Computed values

DFT (LDA) predicts that the (101) surface of Sc2Sb (P4/nmm) (11.0 Å film) has a WF of 2.76 eV.
PET-OMAD-S (machine-learned potential) predicts that Zn_Ga in YCu3Ga2 (P6/mmm) (1 in every 12 substituted) has a substitution energy of 0.26 eV.